Computed values

- Fm-3m Al(100) on Fm-3m LiF(100): r²SCAN+rVV10 (remark: this method failed a lab check: work of separation) work of separation (WoS) 0.295 J/m2
- MoSe$_2$(0001)/BeS(110), fit 2: r²SCAN+rVV10 with HSE06 band edges barrier height for holes going from MoSe$_2$ to BeS 1.70 eV, barrier height for electrons going from BeS to MoSe$_2$ -0.978 eV